First-principles data

trititanium aluminide [P6_3/mmc] by DFT (r2SCAN) → dω/dP of the highest-frequency Γ-point mode 4.43 cm⁻¹ per GPa, mode Grüneisen parameter of the highest-frequency zone-center phonon 1.68, pressure-induced shift rate of the highest-frequency Raman peak 4.43 cm⁻¹ per GPa, lowest Grüneisen coefficient of Brillouin-zone-centre vibrations with frequencies exceeding 50 cm⁻¹ 0.60, bulk modulus under hydrostatic pressure 121 GPa, maximum phonon frequency ω_max at the Gamma point (no NAC) 320 cm-1